DFT results

formula  space group  system  method  result
AgSnSb  F-43m  (110) surface, 7.1 Å film  LDA  computed band gap E_g 0.00 eV
ordered HfAl₂.₅Ga₀.₅  C222, #21  -  r²SCAN  optical reflectivity at a wavelength of 589 nm 49.59 %; real refractive index (589 nm) 4.732; extinction coefficient at 589 nm 2.166; real refractive index (193 nm) 1.151; extinction coefficient at 193 nm 2.748